According to HSE06+D3(BJ)//r2SCAN+rVV10, a single Cu adatom on bare bixbyite In2O3(111) (unreacted with the surface) (remark: the same calculation in r2SCAN+rVV10 missed its lab check) has an energy gain on adsorption of an isolated atom, E(slab) + E(free atom) − E(adatom/slab) of 2.30 eV.
According to PBEsol ΔSCF on r2SCAN+rVV10 geometries, a C atom (in C7H6O; bonded to H, O and C, and to O of the surface) of reacted benzaldehyde (inserted into a surface Si-O bond) on dried amorphous SiO2 surface with strained, exposed Si and a free OH density of 1.4 nm⁻² (adsorbed at a surface density of 0.69 × 10¹⁴ per cm²) (remark: not checked against measurements; one small patch, and a learned potential made the glass; the surface is metastable, as it has a lower form; other products may be lower) has a core-level C 1s binding-energy shift (relative to C bonded to H, O and C in gaseous benzaldehyde) of 0.74 eV.
At the ωB97X-D3(BJ) level, the gas-phase reaction Al(CH3CH(CH3)O)(CH3)2 + Si(NH2)4 → Al(NHSi(NH2)3)(CH3CH(CH3)O)(CH3) + CH4 (second reactant: a molecular model of an amino group; surface modeled: silicon nitride) shows an entropy of the singlet transition state relative to the separated reactants at 298 K and 1 bar of -201.8 J/(mol K) and a vibrational zero-point component of Δ‡H on the singlet PES referenced to the separated reactants of -3.1 kJ/mol.
At the RPBE on rescaled rev-vdW-DF2 geometries level, Ni in place of one Cu atom 1.8 Å below the Cu(100) surface (remark: the same calculation in rev-vdW-DF2 missed its lab check on pure metals) shows a formation energy of substitutional Ni with respect to elemental solid Cu and ferromagnetic bulk Ni of -0.01 eV and a segregation energy ΔE_seg referenced to a like site 5.4 Å beneath the surface (negative values favour this site) of -0.01 eV.
At the rev-vdW-DF2 level, the reaction CHCCHCHC* → CCHCHC* + CH* on Ni(111) (remark: not checked against measurements) shows a reaction energy for separately adsorbed reactants and products of 0.39 eV.
At the DD-PBE0 on r2SCAN geometries level, interstitially incorporated Ru in amorphous Si3N4 (net charge +1, Fermi energy at midgap, cell average over ground-state sites) (remark: not checked against measurements; a learned potential made the glass; the guest binds to a flaw of the glass in some cells) shows an incorporation energy relative to an isolated Ru atom of -3.16 eV.
According to transition-state theory on rev-vdW-DF2//r2SCAN+rVV10, the reaction Ru(dmbd)(CO)3 → Ru(dmbd)(CO)2* + CO* (Ru(dmbd)(CO)3 = tricarbonyl(2,3-dimethylbutadiene)ruthenium) at a full inhibitor layer of aniline (bound by aniline → C6H6N* + ½ H2; 1.9 per nm²) on pristine Ru(0001) (in-plane cell area 1.57 nm², pressure of the gas 10 Pa) (remark: not checked against measurements; from a constrained structure, not a true saddle; the rate leaves out the wait in a deeper state, so may be far too fast; the top may be a constrained point on the way into the layer; with estimated vibrations) has a log10 of the first-order rate constant for reaction of the adsorbed species, in s⁻¹, at 250 °C of 7.3.
According to r2SCAN+rVV10 on rescaled rev-vdW-DF2 geometries, Sn in place of one Al atom in the top plane of the Al-terminated θ-CuAl2(001) surface (remark: the same calculation in rev-vdW-DF2 missed its lab check on pure metals) has an energy to substitute tin for aluminum, with solid α-tin and solid aluminum as reservoirs of -0.10 eV and a segregation energy ΔE_seg referenced to a like site 4.7 Å beneath the surface (negative values favour this site) of -1.00 eV.
According to r2SCAN with HSE06 band edges, the point defect Nb(Zr) in ferroelectric orthorhombic ZrO2 (remark: this method missed its lab check on levels) has a zero-phonon line energy E_ZPL for capture of a hole by the defect with charge 0 of 3.99 eV, a relaxation energy E_rel (hole capture, initial charge 0) of 0.77 eV, an average vibrational quantum for hole capture by a center of charge 0 of 74 meV, a lower bound on the Huang–Rhys factor S for hole capture in charge state 0 of 10.5, a classical barrier height E_b for nonradiative h⁺ capture at q = 0 of 3.34 eV and a FWHM at 300 K of the luminescence from hole capture by a centre of charge 0 of 0.60 eV.
At the r2SCAN+rVV10 level, SiCl4 on anatase TiO2(101) fluorinated to 5.2 nm⁻² terminal F plus 5.2 nm⁻² bridging F (undissociated, 0.86 molecules/nm²) (remark: not checked against measurements) shows an adsorption energy E_ads (negative = exothermic) of -0.36 eV.
At the HSE06 + Boltzmann transport with a constant mean free path level, TaNiP2 (Pnma, orthorhombic) (crystal structure from r2SCAN, cell edges b, a, c in order of increasing length) (remark: the same calculation in r2SCAN missed its lab check) shows an ordinary low-field Hall coefficient R_H for B ∥ a at 295 K (negative for electrons) of 12.2 ×10⁻¹⁰ m³/C, an ordinary low-field Hall coefficient R_H for B ∥ b at 295 K (negative for electrons) of 4.13 ×10⁻¹⁰ m³/C, an ordinary Hall resistivity per unit field ρ_H/B at 295 K for weak B along c (negative for electron-like conduction) of 1.69 ×10⁻¹⁰ m³/C and a directionally averaged low-field Hall coefficient R_0 at T = 295 K of 6.00 ×10⁻¹⁰ m³/C.
According to rev-vdW-DF2, CHC-covered Ir(211) (surface cell area 1.09 nm²) has a ΔE_f per adsorbate at 0.9 nm^-2 vs. CH4(g) and H2(g), mean of 1.49 eV, a ΔE_f per adsorbate at 2.7 nm^-2 vs. CH4(g) and H2(g), mean of 1.51 eV, a ΔE_f per adsorbate at 3.7 nm^-2 vs. CH4(g) and H2(g), mean of 1.73 eV, a ΔE_f per adsorbate at 5.5 nm^-2 vs. CH4(g) and H2(g), mean of 2.04 eV, a ΔE_f per adsorbate at 6.4 nm^-2 vs. CH4(g) and H2(g), mean of 2.25 eV and a ΔE_f per adsorbate at 7.3 nm^-2 vs. CH4(g) and H2(g), mean of 2.42 eV.